{"compound": "Al2SbAs", "space_group": "P-4m2", "system": "I on Sb's site, an ordered alloy", "method": "HSE06", "distance from the I atom to its nearest neighbour, Al (charge +2) [Å]": 2.87, "displacement of the I atom from the lattice site (charge +2) [Å]": 0.01, "distance from the I atom to its nearest neighbour, Al (charge 0) [Å]": 2.63, "displacement of the I atom from the lattice site (charge 0) [Å]": 0.85}